DFT results

catangasite (CTGS) by DD-RSH-CAM with spin-orbit coupling → calculated VBM–CBM gap 7.76 eV
alpha-bismuth oxide by DFT-HSE06 → calculated VBM–CBM gap 3.26 eV; vs experiment: band gap 2.8 eV (α, monoclinic)
MgZr2N (No. 166) by DFT-r2SCAN → bulk modulus K 97 GPa
HfVBr6 (No. 146) by r2SCAN+U → calculated minimum direct band gap 2.32 eV
Th3Cd2C (No. 65) by Ziman's formula (on r2SCAN's electron-phonon coupling, with PBEsol's spin-orbit correction) → phonon-limited TCR at room temperature (r2SCAN, including any SOC correction) 0.353 % per K
Mg3Ag3Ga8 (Immm) by DFT-r2SCAN → ΔEf -0.09 eV per atom
SrCa2UN4 (No. 42) by DFT-HSE06 → calculated minimum direct band gap 2.70 eV
BaGa2B2O7 (No. 63) by TASK → calculated min. direct gap minus Eg (TASK mGGA) 0.01 eV
TiCuSiAs (P4/nmm) by DFT-r2SCAN → calculated VBM–CBM gap 0.00 eV
Zn3Te2Se (No. 44) by DFT-r2SCAN → G 27 GPa, modulus of elasticity 69 GPa
V2Si4O11 (No. 2) by r2SCAN+U → D_calc 3.30 g/cm³, energy above the convex hull of competing phases 89 meV atom⁻¹
Nd2Zn2Ga3 (Cmcm), spin-orbit: if heavy by isotropic Eliashberg theory in r2SCAN → superconducting Tc within the isotropic approximation to Eliashberg theory 1.6 K
LaNiO2(O2) (P-1) by Boltzmann equation in r2SCAN+U (remark: without scattering by spins) → lattice thermal conductivity anisotropy κ_max/κ_min at room temperature (r2SCAN+U, BTE) 2.00, κ_lat along the lowest-conductivity axis (T = 300 K, BTE, r²SCAN+U) 5.07 W/(m K), average κ_lat (r2SCAN+U, 300 K) 7.17 W/(m K)
MnP-type chromium phosphide (No. 62) by DFT (LDA) → ΔEf -0.68 eV per atom; vs experiment: formation enthalpy -106.7 kJ/mol (298 K)
BiMg2O2(PO4) (No. 62), (301) surface by DFT-r2SCAN → specific surface energy 0.91 J/m2
CaHfN2 (No. 166) by DFT-r2SCAN → D_calc 7.88 g/cm³, energy above the convex hull of competing phases -183 meV atom⁻¹, cohesive energy (E_coh) 6.32 eV per atom